{"compound": "ZrTiNb", "space_group": "Pm", "method": "r²SCAN", "states at the Fermi level [per eV per atom]": 1.15}
{"compound": "Sc4Pt3Ag", "space_group": "R-3m", "method": "r²SCAN", "states at the Fermi level [per eV per atom]": 0.60}
{"compound": "LaZnAl", "space_group": "Imma", "method": "r²SCAN", "states at the Fermi level [per eV per atom]": 0.55}
{"compound": "Ca2Ir3As4", "space_group": "Fmmm", "method": "r²SCAN", "states at the Fermi level [per eV per atom]": 0.54}
{"compound": "BaCu4F12", "space_group": "Im-3m", "method": "r²SCAN", "states at the Fermi level [per eV per atom]": 0.099}
{"compound": "V2CrPd", "space_group": "P4/mmm", "method": "r²SCAN", "states at the Fermi level [per eV per atom]": 0.93}
{"compound": "Ti3In", "space_group": "Pm-3n", "method": "r²SCAN", "states at the Fermi level [per eV per atom]": 1.12}
{"compound": "Pd3SnTe", "space_group": "Pmmn", "method": "r²SCAN+rVV10", "states at the Fermi level [per eV per atom]": 0.40}
{"compound": "BaSr2CaPt", "space_group": "P4/mmm", "method": "r²SCAN", "states at the Fermi level [per eV per atom]": 0.65}
{"compound": "Ba2Y3Te6", "space_group": "C2/m", "method": "r²SCAN+rVV10", "states at the Fermi level [per eV per atom]": 0.30}
{"compound": "LaCo2", "space_group": "P6/mmm", "method": "r²SCAN", "states at the Fermi level [per eV per atom]": 0.28}
{"compound": "Al8BC5", "space_group": "R-3m", "method": "r²SCAN", "states at the Fermi level [per eV per atom]": 0.22}
{"compound": "filled skutterudite ThPt4Ge12", "method": "r²SCAN", "states at the Fermi level [per eV per atom]": 0.41}
{"compound": "TiFeP", "space_group": "P2_1/m", "method": "r²SCAN", "states at the Fermi level [per eV per atom]": 0.49}
{"compound": "LaRh3PtB", "space_group": "P6/mmm", "method": "r²SCAN", "states at the Fermi level [per eV per atom]": 0.80}
{"compound": "LaMgCuGa", "space_group": "F-43m", "method": "r²SCAN", "states at the Fermi level [per eV per atom]": 0.41}
{"compound": "V2NiRh5", "space_group": "I4/mmm", "method": "r²SCAN", "states at the Fermi level [per eV per atom]": 0.59}
{"compound": "TmNi4Au", "space_group": "F-43m", "method": "r²SCAN", "states at the Fermi level [per eV per atom]": 0.85}
{"compound": "TiFeCoNi", "space_group": "Pmmm", "method": "r²SCAN", "states at the Fermi level [per eV per atom]": 0.52}
{"compound": "Ca3Mg3Zn8", "space_group": "Immm", "method": "r²SCAN", "states at the Fermi level [per eV per atom]": 0.41}
{"compound": "La2Pd3PtP4", "space_group": "P-4m2", "method": "r²SCAN", "states at the Fermi level [per eV per atom]": 0.30}
{"compound": "Zr2VPtN", "space_group": "P4/mmm", "method": "r²SCAN", "states at the Fermi level [per eV per atom]": 0.16}
{"compound": "NiSnTe4", "space_group": "P2/m", "method": "r²SCAN+rVV10", "states at the Fermi level [per eV per atom]": 0.37}
{"compound": "BiTi2Se6", "space_group": "C2/m", "method": "r²SCAN+rVV10", "states at the Fermi level [per eV per atom]": 0.36}
{"compound": "Ni3Bi2S2", "space_group": "C2/m", "method": "r²SCAN", "states at the Fermi level [per eV per atom]": 0.29}
{"compound": "FeNi2Zn", "space_group": "I4/mmm", "method": "r²SCAN", "states at the Fermi level [per eV per atom]": 0.29}
{"compound": "Ni9Ge2S2", "space_group": "I-4m2", "method": "r²SCAN", "states at the Fermi level [per eV per atom]": 0.55}
{"compound": "Ca2Ag4Zn3Ga", "space_group": "P-4m2", "method": "r²SCAN", "states at the Fermi level [per eV per atom]": 0.47}
{"compound": "Y2RuAu", "space_group": "P4/mmm", "method": "r²SCAN", "states at the Fermi level [per eV per atom]": 0.51}
{"compound": "Ta3Ru4Zn", "space_group": "P4/mmm", "method": "r²SCAN", "states at the Fermi level [per eV per atom]": 0.46}
{"compound": "NiPd2Zn", "space_group": "I4/mmm", "method": "r²SCAN", "states at the Fermi level [per eV per atom]": 0.94}
{"compound": "MgIn4", "space_group": "I4/m", "method": "r²SCAN", "states at the Fermi level [per eV per atom]": 0.41}